## Ge1 Pd1 S3 (No. 12)
r2SCAN and r2SCAN+rVV10 results
static k value: 8.2

## Ag1 Al1 Ge1 Te4 (No. 82)
r2SCAN and r2SCAN+rVV10 results
static k value: 12.2